Compound; Space group; System; Theory; Remark; Result
Rh6NaSb4; P-6m2, No. 187; gap: HSE06, wavelength: 193, period: 100, width: 30, height: 150; an index that was given by hand; with an index that was given by hand; "wire-grid extinction ratio (ER) at λ = 193 nm 15.1 dB; wire-grid polarizer transmittance at 193 nm 28 %; Re(ñ) of the film at 193 nm 1.26; k (film, λ = 193 nm) 2.02"
WZnSrBaO6; F-43m, No. 216; -; Meep, on r2SCAN with the gap of HSE06; -; "wire-grid extinction ratio (ER) at λ = 193 nm 33.2 dB; wire-grid polarizer transmittance at 193 nm 27 %"
LaAg4Ga2; Cmmm; gap: HSE06, wavelength: 193, period: 100, width: 30, height: 150; Meep, on PBEsol; -; "wire-grid extinction ratio (ER) at λ = 193 nm 8.9 dB; wire-grid polarizer transmittance at 193 nm 24 %"
orthorhombic Mo3Sc2O12; -; -; Meep, on r2SCAN with the gap of HSE06; -; "wire-grid extinction ratio (ER) at λ = 193 nm 39.9 dB; wire-grid polarizer transmittance at 193 nm 26 %"